Computed values

tetragonal TiRhPdZn (I-4m2, tetragonal) was studied in r²SCAN, where its absorption cross section per unit volume of a small sphere in water from 400 to 700 nm equals 11 μm²/μm³ and its absorption cross section per unit volume of a small sphere in water from 700 to 1350 nm equals 4.8 μm²/μm³.
hexagonal Ti3N2S (P6_3/mmc, hexagonal) was studied in r²SCAN, where its absorption cross section per unit volume of a small sphere in water from 400 to 700 nm equals 31 μm²/μm³ and its absorption cross section per unit volume of a small sphere in water from 700 to 1350 nm equals 2.5 μm²/μm³.
tetragonal Zr5TaSi4 (P4/m, tetragonal) was studied in r²SCAN, where its absorption cross section per unit volume of a small sphere in water from 400 to 700 nm equals 14 μm²/μm³ and its absorption cross section per unit volume of a small sphere in water from 700 to 1350 nm equals 5.5 μm²/μm³.
Within r²SCAN, rhombohedral BaAg2Au9 (R-3m, rhombohedral) is found to have an absorption cross section per unit volume of a small sphere in water from 400 to 700 nm of 26 μm²/μm³ and an absorption cross section per unit volume of a small sphere in water from 700 to 1350 nm of 5.2 μm²/μm³.
Li2YTl (Fm-3m) was studied in r²SCAN, where its absorption cross section per unit volume of a small sphere in water from 400 to 700 nm equals 11 μm²/μm³ and its absorption cross section per unit volume of a small sphere in water from 700 to 1350 nm equals 5.0 μm²/μm³.
Within r²SCAN, hexagonal Hf2BBi (P6_3/mmc, hexagonal) is found to have an absorption cross section per unit volume of a small sphere in water from 400 to 700 nm of 17 μm²/μm³ and an absorption cross section per unit volume of a small sphere in water from 700 to 1350 nm of 5.1 μm²/μm³.
Within r²SCAN, Sc3MgIn4 (I4/mmm) is found to have an absorption cross section per unit volume of a small sphere in water from 400 to 700 nm of 14 μm²/μm³ and an absorption cross section per unit volume of a small sphere in water from 700 to 1350 nm of 5.9 μm²/μm³.
tetragonal Mn2CoZn (P4mm, tetragonal) was studied in r²SCAN, where its absorption cross section per unit volume of a small sphere in water from 400 to 700 nm equals 12 μm²/μm³ and its absorption cross section per unit volume of a small sphere in water from 700 to 1350 nm equals 5.3 μm²/μm³.
tetragonal Ba2Pd4AgBi3 (P-4m2, tetragonal) was studied in r²SCAN+rVV10, where its absorption cross section per unit volume of a small sphere in water from 400 to 700 nm equals 24 μm²/μm³ and its absorption cross section per unit volume of a small sphere in water from 700 to 1350 nm equals 9.1 μm²/μm³.
Within r²SCAN, orthorhombic Co2AlB2 (Cmmm, orthorhombic) is found to have an absorption cross section per unit volume of a small sphere in water from 400 to 700 nm of 16 μm²/μm³ and an absorption cross section per unit volume of a small sphere in water from 700 to 1350 nm of 8.0 μm²/μm³.
Within r²SCAN, cubic CoRuP (F-43m, cubic) is found to have an absorption cross section per unit volume of a small sphere in water from 400 to 700 nm of 20 μm²/μm³ and an absorption cross section per unit volume of a small sphere in water from 700 to 1350 nm of 5.4 μm²/μm³.
Within r²SCAN, monoclinic MgRuAl11 (C2/m, monoclinic) is found to have an absorption cross section per unit volume of a small sphere in water from 400 to 700 nm of 7.7 μm²/μm³ and an absorption cross section per unit volume of a small sphere in water from 700 to 1350 nm of 2.4 μm²/μm³.
monoclinic Ba3Au2In4 (C2/m, monoclinic) was studied in r²SCAN, where its absorption cross section per unit volume of a small sphere in water from 400 to 700 nm equals 21 μm²/μm³ and its absorption cross section per unit volume of a small sphere in water from 700 to 1350 nm equals 5.4 μm²/μm³.
Within r²SCAN, orthorhombic LaYAl2 (Amm2, orthorhombic) is found to have an absorption cross section per unit volume of a small sphere in water from 400 to 700 nm of 19 μm²/μm³ and an absorption cross section per unit volume of a small sphere in water from 700 to 1350 nm of 6.4 μm²/μm³.
Within r²SCAN, tetragonal Hf4SiAs (P4/mcc, tetragonal) is found to have an absorption cross section per unit volume of a small sphere in water from 400 to 700 nm of 13 μm²/μm³ and an absorption cross section per unit volume of a small sphere in water from 700 to 1350 nm of 4.8 μm²/μm³.
monoclinic La3Zn4Ge2 (C2/m, monoclinic) was studied in r²SCAN, where its absorption cross section per unit volume of a small sphere in water from 400 to 700 nm equals 16 μm²/μm³ and its absorption cross section per unit volume of a small sphere in water from 700 to 1350 nm equals 5.3 μm²/μm³.
Within r²SCAN, tetragonal Ti2CrGa (P4/mmm, tetragonal) is found to have an absorption cross section per unit volume of a small sphere in water from 400 to 700 nm of 8.2 μm²/μm³ and an absorption cross section per unit volume of a small sphere in water from 700 to 1350 nm of 4.0 μm²/μm³.
orthorhombic LaY5Rh6 (Immm, orthorhombic) was studied in r²SCAN, where its absorption cross section per unit volume of a small sphere in water from 400 to 700 nm equals 21 μm²/μm³ and its absorption cross section per unit volume of a small sphere in water from 700 to 1350 nm equals 6.4 μm²/μm³.
Within r²SCAN, pašavaite (Pd3Pb2Te2) is found to have an absorption cross section per unit volume of a small sphere in water from 400 to 700 nm of 14 μm²/μm³ and an absorption cross section per unit volume of a small sphere in water from 700 to 1350 nm of 6.0 μm²/μm³.
tetragonal LaAu2 (I4_1/amd, tetragonal) was studied in r²SCAN, where its absorption cross section per unit volume of a small sphere in water from 400 to 700 nm equals 27 μm²/μm³ and its absorption cross section per unit volume of a small sphere in water from 700 to 1350 nm equals 7.8 μm²/μm³.
Within r²SCAN, tetragonal Pd4CuZn5 (P4/mmm, tetragonal) is found to have an absorption cross section per unit volume of a small sphere in water from 400 to 700 nm of 28 μm²/μm³ and an absorption cross section per unit volume of a small sphere in water from 700 to 1350 nm of 3.5 μm²/μm³.
hexagonal Ti2WB6 (P6/mmm, hexagonal) was studied in r²SCAN, where its absorption cross section per unit volume of a small sphere in water from 400 to 700 nm equals 19 μm²/μm³ and its absorption cross section per unit volume of a small sphere in water from 700 to 1350 nm equals 4.5 μm²/μm³.
Ta6CN2 (P-31m) was studied in r²SCAN, where its absorption cross section per unit volume of a small sphere in water from 400 to 700 nm equals 11 μm²/μm³ and its absorption cross section per unit volume of a small sphere in water from 700 to 1350 nm equals 4.4 μm²/μm³.
Ni5AuZn4 (P4/mmm) was studied in r²SCAN, where its absorption cross section per unit volume of a small sphere in water from 400 to 700 nm equals 26 μm²/μm³ and its absorption cross section per unit volume of a small sphere in water from 700 to 1350 nm equals 5.0 μm²/μm³.